Calculated properties

Crystal & Space group & Functional & Mean interband ε2 from 800 to 2500 nm \\
\hline
La3RuN & Pnma & r²SCAN & 28 \\
RuRhPt & I4mm & r²SCAN & 101 \\
Nb3C2S & P63/mmc & r²SCAN & 58 \\
Ca3Pd2Pt & Cmmm & r²SCAN & 44 \\
Sc3CoAl3Ge2 & P-62m & r²SCAN & 15 \\
CoTe2 & P-3m1 & r2SCAN+rVV10 & 24 \\
NbCu3 & Pmmn & r²SCAN & 34 \\
Sc3Cu2Ga7 & R-3m & r²SCAN & 29 \\
ZrTiTe4 & P2/m & r2SCAN+rVV10 & 19 \\
Cu2RhGe & Fmmm & r²SCAN & 29 \\
Mg2Pd3Au4 & C2/m & r²SCAN & 33 \\
TiTa2Ru3 & P4/mmm & r²SCAN & 28 \\
Y3Zn4Al7 & C2/m & r²SCAN & 36 \\
SrNiAgGe2 & I-4m2 & r²SCAN & 15 \\
Zr3Ni2AuAl3 & P-62m & r²SCAN & 37 \\
Y5Sn4 & P63/mcm & r²SCAN & 27 \\